Calculations on the band of the O-H stretch of hydrogen-bonded OH bonded to Si (the higher in wavenumber of 2 such; one mode per cell) at the reacting site after the step O-H* + Hf(MeCp)2Me(OMe) → O-Hf(MeCp)2(OMe)* + CH4 on Q³ α-cristobalite SiO2(101) surface (4.9 SiOH nm⁻²) (cell area 1.6 nm²) with DFT (PBEsol) (remark: not checked against measurements; the product may have lower forms; rough, from few k-points) yield an infrared intensity per cell, sum of the two in-plane polarizations of 910 km/mol.